Computed values

Crystal & Symmetry & Case & Method & Result \\
\hline
Li2VWO4 & P-1 & - & GGA-PBEsol & volume per atom 8.6 A^3/atom \\
double perovskite Ba2LiOsO6(110) & - & 11.4 Å thick layer & GGA-PBEsol & DOS within ~0.2 eV of E_F 0.510 states/eV per atom \\